First-principles data

With DFT-r2SCAN, we obtain for Cu2NiS3 [Imm2] a states at the Fermi level per eV per atom of its element (Cu 3d) of 0.51, a states at the Fermi level per eV per atom of its element (Ni 3d) of 0.86 and a states at the Fermi level per eV per atom of its element (S 3p) of 0.70.